{"formula": "monoclinic HfO₂", "case": "Cd_Hf defect, charge -1, spin 1/2, about C1 symmetry, nucleus: O with 2 Hf at 1.98 to 2.04 Å and 1 Cd at 2.15 Å, 2.76 Å from the atom with the most spin", "xc": "HSE06 hybrid DFT", "remark": "this charge is never the stable one", "¹⁷O principal hyperfine coupling constant (smallest in magnitude) [MHz]": -4.73, "intermediate-magnitude principal value of the ¹⁷O hyperfine tensor [MHz]": -4.89, "¹⁷O A-tensor eigenvalue of largest magnitude [MHz]": -25.6, "core contribution to the ¹⁷O Fermi contact term [MHz]": 5.82}
{"formula": "hafnium zirconium oxide HfZrO₄", "sg": "Pc, no. 7", "case": "S_O defect, polar orthorhombic phase, Hf and Zr in alternate (001) planes, charge -1, spin 1/2, on the O site with 1 Hf and 2 Zr at a mean 2.11 Å, about C1 symmetry, nucleus: O with 2 Zr at 2.13 to 2.14 Å and 2 Hf at 2.15 to 2.20 Å, 2.13 Å from the atom with the most spin", "xc": "HSE06 hybrid DFT", "¹⁷O principal hyperfine coupling constant (smallest in magnitude) [MHz]": 5.98, "intermediate-magnitude principal value of the ¹⁷O hyperfine tensor [MHz]": 8.03, "¹⁷O A-tensor eigenvalue of largest magnitude [MHz]": -10.6, "core contribution to the ¹⁷O Fermi contact term [MHz]": 2.71}
{"formula": "α-Al₂O₃", "sg": "R3̄c, no. 167", "case": "Cuᵢ-Ga_Al associate, charge +3, spin 1, about C1 symmetry, nucleus: O with 4 Al at 1.91 to 2.12 Å and 1 Cu at 1.92 Å, 1.92 Å from the atom with the most spin, the lower in isotropic coupling's size of 2 such", "xc": "HSE06 hybrid DFT", "¹⁷O principal hyperfine coupling constant (smallest in magnitude) [MHz]": -3.92, "intermediate-magnitude principal value of the ¹⁷O hyperfine tensor [MHz]": -4.00, "¹⁷O A-tensor eigenvalue of largest magnitude [MHz]": -48.0, "core contribution to the ¹⁷O Fermi contact term [MHz]": 11.5}
{"formula": "monoclinic ZrO₂", "case": "Ti_Zr-F_O associate, charge -1, spin 1, on the O site with 3 Zr at a mean 2.09 Å, about C1 symmetry, nucleus: O with 3 Zr at 2.12 to 2.18 Å and 1 Ti at 2.27 Å, 2.27 Å from the atom with the most spin", "xc": "HSE06 hybrid DFT", "¹⁷O principal hyperfine coupling constant (smallest in magnitude) [MHz]": -0.54, "intermediate-magnitude principal value of the ¹⁷O hyperfine tensor [MHz]": 0.75, "¹⁷O A-tensor eigenvalue of largest magnitude [MHz]": 2.94, "core contribution to the ¹⁷O Fermi contact term [MHz]": 0.49}